Calculated properties

TASK on r2SCAN geometries run on crystalline germanium (Fd-3m) with 2.0×10²⁰ cm⁻³ of arsenic impurities occupying 0.463% of the lattice sites, periodically doped with neutral impurities, r2SCAN cell parameters from before doping, excluding SOC, CB edge read at the L point (remark: not checked against measurements) finished: shift of the valence band edge on doping (aligned at the host's cores) = -0.021 eV, spectral weight kept by the valence band edge = 100 %, share of the valence band edge on As = 0.3 %, shift of the conduction band edge on doping (aligned at the host's cores) = -0.040 eV, spectral weight kept by the conduction band edge = 98 %, share of the conduction band edge on As = 1.2 %
HSE06 on r2SCAN geometries run on N-doped GaAs (F-43m, 6.9×10²⁰ cm⁻³, 3.12% of As sites substituted), periodic dopants in the neutral charge state, lattice vectors of the r2SCAN-relaxed undoped host, spin-orbit effects omitted (remark: not checked against measurements) finished: shift of the valence band edge on doping (aligned at the host's cores) = -0.035 eV, spectral weight kept by the valence band edge = 95 %, share of the valence band edge on N = 1.2 %, shift of the conduction band edge on doping (aligned at the host's cores) = -0.570 eV, spectral weight kept by the conduction band edge = 58 %, share of the conduction band edge on N = 5.5 %
HSE06 on r2SCAN+rVV10 geometries run on 2H-MoS2 (P63/mmc) with V on 12.5% of the Mo sites (2.3×10²¹ cm⁻³), bulk layered crystal, periodic array of neutral dopants, at the undoped r2SCAN+rVV10 lattice, no spin-orbit coupling (remark: not checked against measurements) finished: shift of the valence band edge on doping (aligned at the host's cores) = 0.365 eV, spectral weight kept by the valence band edge = 90 %, share of the valence band edge on V = 21 %, shift of the conduction band edge on doping (aligned at the host's cores) = 0.122 eV, spectral weight kept by the conduction band edge = 97 %, share of the conduction band edge on V = 7.6 %
r2SCAN meta-GGA run on zinc-blende SiC (3C, F-43m) containing 4.5×10²⁰ Te atoms/cm³ in place of 0.926% of the C atoms, periodic dopants in the neutral charge state, lattice vectors of the r2SCAN-relaxed undoped host, spin-orbit effects omitted (remark: not checked against measurements) finished: shift of the valence band edge on doping (aligned at the host's cores) = -0.001 eV, spectral weight kept by the valence band edge = 97 %, share of the valence band edge on Te = 2.4 %, shift of the conduction band edge on doping (aligned at the host's cores) = -0.091 eV, spectral weight kept by the conduction band edge = 98 %, share of the conduction band edge on Te = 1.8 %
LAK on r2SCAN+rVV10 geometries run on 2H-phase MoS2 (P63/mmc) with 2% Nb-for-Mo substitution (dopant concentration 3.7×10²⁰ cm⁻³), periodically doped bulk layered solid, neutral dopants, cell held at the pristine r2SCAN+rVV10 size and shape, no spin-orbit interaction (remark: not checked against measurements) finished: shift of the valence band edge on doping (aligned at the host's cores) = 0.044 eV, spectral weight kept by the valence band edge = 97 %, share of the valence band edge on Nb = 1.7 %, shift of the conduction band edge on doping (aligned at the host's cores) = 0.018 eV, spectral weight kept by the conduction band edge = 98 %, share of the conduction band edge on Nb = 0.3 %
TASK on r2SCAN geometries run on Si3Ge (P-4m2) with In on 2.08% of the Ge sites (2.5×10²⁰ cm⁻³), ordered alloy, periodic array of neutral dopants, at the undoped r2SCAN lattice, no spin-orbit coupling (remark: not checked against measurements) finished: shift of the valence band edge on doping (aligned at the host's cores) = 0.106 eV, spectral weight kept by the valence band edge = 82 %, share of the valence band edge on In = 5.1 %, shift of the conduction band edge on doping (aligned at the host's cores) = 0.023 eV, spectral weight kept by the conduction band edge = 99 %, share of the conduction band edge on In = 0.8 %
LAK on r2SCAN geometries run on P63mc phase of ZnO incorporating 2.6×10²¹ Mg atoms per cm³ in place of 6.25% of its Zn atoms, periodic dopants in the neutral charge state, lattice vectors of the r2SCAN-relaxed undoped host, spin-orbit effects omitted (remark: not checked against measurements) finished: shift of the valence band edge on doping (aligned at the host's cores) = -0.054 eV, spectral weight kept by the valence band edge = 93 %, share of the valence band edge on Mg = 0.1 %, shift of the conduction band edge on doping (aligned at the host's cores) = 0.080 eV, spectral weight kept by the conduction band edge = 99 %, share of the conduction band edge on Mg = 1.3 %
LAK on r2SCAN geometries run on heavily Mg-doped GaN (P6₃mc) at a doping level of 6.1×10²⁰ cm⁻³ (1.39% of Ga replaced), periodic dopants in the neutral charge state, lattice vectors of the r2SCAN-relaxed undoped host, spin-orbit effects omitted (remark: not checked against measurements) finished: shift of the valence band edge on doping (aligned at the host's cores) = 0.045 eV, spectral weight kept by the valence band edge = 92 %, share of the valence band edge on Mg = 0.3 %, shift of the conduction band edge on doping (aligned at the host's cores) = 0.050 eV, spectral weight kept by the conduction band edge = 99 %, share of the conduction band edge on Mg = 0.1 %
TASK on r2SCAN geometries run on Si3Ge (P-4m2) with Ga on 12.5% of the Ge sites (1.5×10²¹ cm⁻³), ordered alloy, periodic array of neutral dopants, at the undoped r2SCAN lattice, no spin-orbit coupling (remark: not checked against measurements) finished: shift of the valence band edge on doping (aligned at the host's cores) = 0.211 eV, spectral weight kept by the valence band edge = 95 %, share of the valence band edge on Ga = 7.2 %, shift of the conduction band edge on doping (aligned at the host's cores) = 0.139 eV, spectral weight kept by the conduction band edge = 96 %, share of the conduction band edge on Ga = 3.8 %
LAK on r2SCAN geometries run on crystalline germanium (Fd-3m) with 8.1×10²⁰ cm⁻³ of bismuth impurities occupying 1.85% of the lattice sites, periodically doped with neutral impurities, r2SCAN cell parameters from before doping, excluding SOC, CB edge read at the L point (remark: not checked against measurements) finished: shift of the valence band edge on doping (aligned at the host's cores) = -0.030 eV, spectral weight kept by the valence band edge = 99 %, share of the valence band edge on Bi = 3.1 %, shift of the conduction band edge on doping (aligned at the host's cores) = -0.094 eV, spectral weight kept by the conduction band edge = 95 %, share of the conduction band edge on Bi = 4.3 %
r2SCAN meta-GGA run on Sb-doped SiGe (F-43m, 3.7×10²⁰ cm⁻³, 1.56% of Ge sites substituted), ordered alloy, periodically repeated neutral dopants, lattice constants fixed at the undoped r2SCAN values, no SOC (remark: not checked against measurements) finished: shift of the valence band edge on doping (aligned at the host's cores) = -0.022 eV, spectral weight kept by the valence band edge = 100 %, share of the valence band edge on Sb = 1.1 %, shift of the conduction band edge on doping (aligned at the host's cores) = -0.033 eV, spectral weight kept by the conduction band edge = 99 %, share of the conduction band edge on Sb = 2.6 %
r2SCAN meta-GGA run on Sb-doped 3C-SiC (F-43m) with 3.7% of the Si sites substituted (1.8×10²¹ cm⁻³), periodic dopants in the neutral charge state, lattice vectors of the r2SCAN-relaxed undoped host, spin-orbit effects omitted (remark: not checked against measurements) finished: shift of the valence band edge on doping (aligned at the host's cores) = -0.070 eV, spectral weight kept by the valence band edge = 99 %, share of the valence band edge on Sb = 1.9 %, shift of the conduction band edge on doping (aligned at the host's cores) = -0.103 eV, spectral weight kept by the conduction band edge = 99 %, share of the conduction band edge on Sb = 9.3 %
r2SCAN meta-GGA run on crystalline silicon (Fd-3m) with 3.9×10²⁰ cm⁻³ of tin impurities occupying 0.781% of the lattice sites, periodic dopants in the neutral charge state, lattice vectors of the r2SCAN-relaxed undoped host, spin-orbit effects omitted (remark: not checked against measurements) finished: shift of the valence band edge on doping (aligned at the host's cores) = 0.021 eV, spectral weight kept by the valence band edge = 98 %, share of the valence band edge on Sn = 2.6 %, shift of the conduction band edge on doping (aligned at the host's cores) = 0.000 eV, spectral weight kept by the conduction band edge = 99 %, share of the conduction band edge on Sn = 1.0 %
r2SCAN meta-GGA run on S-doped InAs (F-43m, 6.6×10²⁰ cm⁻³, 3.7% of As sites substituted), without spin-orbit coupling, r2SCAN+rVV10 cell size and shape kept as before doping, periodically spaced neutral dopants (remark: not checked against measurements) finished: shift of the valence band edge on doping (aligned at the host's cores) = -0.070 eV, spectral weight kept by the valence band edge = 96 %, share of the valence band edge on S = 1.1 %, shift of the conduction band edge on doping (aligned at the host's cores) = -0.122 eV, spectral weight kept by the conduction band edge = 97 %, share of the conduction band edge on S = 2.0 %
LAK on r2SCAN geometries run on Si-doped InP (F-43m, 7.3×10²⁰ cm⁻³, 3.7% of P sites substituted), without spin-orbit coupling, r2SCAN+rVV10 cell size and shape kept as before doping, periodically spaced neutral dopants (remark: not checked against measurements) finished: shift of the valence band edge on doping (aligned at the host's cores) = 0.209 eV, spectral weight kept by the valence band edge = 78 %, share of the valence band edge on Si = 9.9 %, shift of the conduction band edge on doping (aligned at the host's cores) = 0.081 eV, spectral weight kept by the conduction band edge = 96 %, share of the conduction band edge on Si = 0.7 %
HSE06 on r2SCAN geometries run on P63mc phase of ZnO incorporating 2.6×10²¹ Sr atoms per cm³ in place of 6.25% of its Zn atoms, periodic dopants in the neutral charge state, lattice vectors of the r2SCAN-relaxed undoped host, spin-orbit effects omitted (remark: not checked against measurements) finished: shift of the valence band edge on doping (aligned at the host's cores) = 0.044 eV, spectral weight kept by the valence band edge = 82 %, share of the valence band edge on Sr = 0.5 %, shift of the conduction band edge on doping (aligned at the host's cores) = 0.145 eV, spectral weight kept by the conduction band edge = 90 %, share of the conduction band edge on Sr = 1.5 %